Calculated properties

Y2Si3 (yttrium silicide) (Cmcm, orthorhombic) by r2SCAN -> width of the hyperbolic region 0.00 eV, average interband ε₂ between 800 and 2500 nm 43
intermetallic Sr3Cu2Ga9 (Immm, orthorhombic) by r2SCAN -> (ρλ)_max (worst transport axis) 36.1 ×10⁻¹⁶ Ω m²
intermetallic Pd2Pt2Au3 (C2/m, monoclinic) by r2SCAN -> avg. Bader vol. (Pd) 14.7 Å^3, avg. Bader vol. (Pt) 16.7 Å^3, avg. Bader vol. (Au) 16.6 Å^3
Ni6SbTe2 (I4mm, tetragonal) by r2SCAN -> formation energy -0.13 eV/atom